{"formula": "Ta7GeCo4", "sg": "Cm, No. 8", "case": "dopant pair: middle", "xc": "HSE06 hybrid DFT", "remark": "doubtful: it includes the strain energy of another functional's geometry", "pair association energy (negative favors association) [eV]": -0.188}
{"formula": "Zn2Cu4Si2TeSe7", "sg": "Cc, No. 9", "case": "dopant pair: middle", "xc": "vdW-DF-C09", "remark": "doubtful: it includes the strain energy of another functional's geometry", "pair association energy (negative favors association) [eV]": -0.046}
{"formula": "Al3GaIn5As9", "sg": "P1, No. 1", "case": "dopant pair: middle", "xc": "r²SCAN0", "remark": "doubtful: it includes the strain energy of another functional's geometry", "pair association energy (negative favors association) [eV]": 0.089}
{"formula": "La3NiInSbS6", "sg": "P1", "case": "far pair", "xc": "r2SCAN meta-GGA", "remark": "doubtful: the reference from which the result counts may be unsound", "pair association energy (negative favors association) [eV]": -1.572}
{"formula": "Zn2Y4Ge2AsN7", "sg": "Cm, No. 8", "case": "closely spaced impurity pair", "xc": "DFT (PBEsol)", "remark": "doubtful: the reference from which the result counts may be unsound", "pair association energy (negative favors association) [eV]": 3.883}
{"formula": "MoGe5N8", "sg": "Pmna, No. 53", "case": "distant dopant pair", "xc": "TPSS", "remark": "doubtful: it includes the strain energy of another functional's geometry", "pair association energy (negative favors association) [eV]": -0.395}
{"formula": "Mg4Pd9AuP4", "sg": "Cmmm", "case": "middle pair", "xc": "HSE06 hybrid DFT", "remark": "doubtful: it includes the strain energy of another functional's geometry", "pair association energy (negative favors association) [eV]": 0.004}
{"formula": "PtPd8Te6", "sg": "P1, No. 1", "case": "distant dopant pair", "xc": "OFR2", "remark": "doubtful: it includes the strain energy of another functional's geometry", "pair association energy (negative favors association) [eV]": 0.089}
{"formula": "W5MoS3Te9", "sg": "P3, No. 143", "case": "closely spaced impurity pair", "xc": "optPBE-vdW", "remark": "doubtful: it includes the strain energy of another functional's geometry", "pair association energy (negative favors association) [eV]": 0.008}
{"formula": "Be8PO7", "sg": "Cc", "case": "middle pair", "xc": "PET-OMat-S (machine-learned potential)", "remark": "doubtful: the cell, or its vacuum, may be too small for this result", "pair association energy (negative favors association) [eV]": -1.179}
{"formula": "BiMg7Te8", "sg": "Cm, No. 8", "case": "closely spaced impurity pair", "xc": "MS-B86bl", "remark": "doubtful: the cell's symmetry or starting geometry may have kept it from a lower structure", "pair association energy (negative favors association) [eV]": -1.361}
{"formula": "Fe2Zn25Se27", "sg": "Imm2, No. 44", "case": "closely spaced impurity pair", "xc": "DFT (PBEsol)", "remark": "doubtful: the cells may differ in a second way, such as a distortion that only some of them made, so their differences needn't come from the stated change", "pair association energy (negative favors association) [eV]": -0.012}
{"formula": "Ga4Al4ON7", "sg": "Cm", "case": "far pair", "xc": "DFT (PBEsol)", "remark": "doubtful", "pair association energy (negative favors association) [eV]": 0.157}
{"formula": "W4Ir4MnCo7", "sg": "Cm", "case": "far pair", "xc": "PET-OMat-S (machine-learned potential)", "pair association energy (negative favors association) [eV]": 0.005}
{"formula": "Bi2Sr4Rb2O9F", "sg": "Pmmm, No. 47", "case": "dopant pair: middle", "xc": "SevenNet-0 (machine-learned potential)", "remark": "doubtful: the cell's symmetry or starting geometry may have kept it from a lower structure", "pair association energy (negative favors association) [eV]": 0.894}
{"formula": "W8Ge2GaSi13", "sg": "Cm", "case": "middle pair", "xc": "HSE06 hybrid DFT", "remark": "doubtful: it includes the strain energy of another functional's geometry", "pair association energy (negative favors association) [eV]": 0.298}